Computed values

We ran PBEsol on Mn_3/RuO2(110) (clean surface) (lowest-energy non-flat-lying structure) (remark: the slab's magnetism may be an artefact; its magnetic state differs between methods) and found that its r_min(Mn-Mn) within the cluster is 2.21 Å, its d_min(O_surf) is 1.80 Å, its qB(cluster) is 1.60 e, its cluster net spin magnetic moment from Hirshfeld analysis is 1.2 μB and its cluster adhesion energy referenced to the unrelaxed gas-phase cluster in its supported shape (positive means bound) is 6.82 eV.

When Mn_2 adsorbed on TMS-functionalized α-cristobalite SiO2(101) (2.4 O-TMS and 2.4 OH groups per nm²) (lowest-energy non-flat-lying structure) is calculated with r2SCAN+rVV10 (remark: may include a change of the surface itself; an atom lies within the surface), the r_min(Mn-Mn) within the cluster is 2.61 Å, the d_min(O_surf) is 2.36 Å, the qB(cluster) is 0.29 e, the cluster net spin magnetic moment from Hirshfeld analysis is 9.7 μB and the cluster adhesion energy referenced to the unrelaxed gas-phase cluster in its supported shape (positive means bound) is 0.72 eV.

When a 5-atom Mn cluster on monolayer MoSe2 (lowest heaped or upright form) is calculated with r2SCAN+rVV10 (remark: its magnetic state differs between methods), the r_min(Mn-Mn) within the cluster is 2.55 Å, the d_min(Se_surf) is 2.52 Å, the qB(cluster) is 1.76 e, the cluster net spin magnetic moment from Hirshfeld analysis is 13.1 μB and the cluster adhesion energy referenced to the unrelaxed gas-phase cluster in its supported shape (positive means bound) is 2.90 eV.

We ran r2SCAN+rVV10 on a cluster of 6 Mn atoms on bare CoSi2(111) ending in Si-Co-Si (lowest-energy non-flat-lying structure) and found that its r_min(Mn-Mn) within the cluster is 2.60 Å, its d_min(Si_surf) is 2.44 Å, its qB(cluster) is 2.44 e, its cluster net spin magnetic moment from Hirshfeld analysis is 2.8 μB and its cluster adhesion energy referenced to the unrelaxed gas-phase cluster in its supported shape (positive means bound) is 15.29 eV.